Computed values

ordered Cd0.6Mg0.4S0.2Se0.8 (space group R3m, rhombohedral) by HSE06 hybrid DFT -> E_f -1.02 eV per atom
V2S3Se (space group Pm) by r²SCAN+rVV10 -> E_f -1.05 eV per atom
CsScTe2 (space group C2/c) by HSE06 hybrid DFT -> E_f -1.36 eV per atom
Cu3Sn4 intermetallic (space group C2/m, monoclinic) by r2SCAN meta-GGA -> E_f 0.08 eV per atom
SrCa2Te2Se (space group C2/m, monoclinic) by optB88-vdW (remark: doubtful: it includes the strain energy of another functional's geometry) -> E_f -1.88 eV per atom
ScPdAg (space group Cmcm) by r²SCAN+SOC (remark: doubtful: it includes the strain energy of another functional's geometry) -> E_f -0.62 eV per atom
Mg3Hf2TiZr3Pd3 (space group Cmm2) by DFT-LDA (remark: doubtful: it includes the strain energy of another functional's geometry) -> E_f -0.37 eV per atom
Cu7Al (space group P-6m2) by PET-MAD-S 1.6 (machine-learned potential) -> E_f -0.08 eV per atom
AgZnVS2O2 (space group C2) by BLYP (remark: doubtful: it includes the strain energy of another functional's geometry) -> E_f -1.20 eV per atom
Ti2CN (space group P3m1, trigonal) by PET-MAD-S 1.6 (machine-learned potential) -> E_f -1.56 eV per atom
lutetium scandium indium nitride (Lu2Sc3In2N7) (space group R3m, rhombohedral) by MACE-MPA-0 (machine-learned potential) -> E_f -1.31 eV per atom
AuGeSb (space group P213) by PET-OMat-S (machine-learned potential) -> E_f -0.02 eV per atom